Q: What does the study of a defect in HSE06 (with r2SCAN+rVV10's lattice and size correction) give for a Se-site vacancy (V_Se) in magnesium cadmium selenide MgCdSe₂ in I4̄2d?
A: The HSE06 donor ionization energy is 1.06 eV and the HSE06 energy separation between the deepest anion vacancy level and the nearer band edge is 1.06 eV.

Task: estimate the the study of a defect in HSE06 (with r2SCAN+rVV10's lattice and size correction) result for H at an interstitial site (Hᵢ) in silver gold tantalum telluride AgAu₂TaTe₄ in P4̄2m.
Answer: HSE06 donor ionization energy 1.33 eV, acceptor transition level of the defect above the valence band maximum (HSE06) 0.34 eV, HSE06 depth of the defect's deepest level from the nearer band edge 0.34 eV and HSE06 formation energy of H_i⁺ at the VBM (H₂ gas reference) 1.65 eV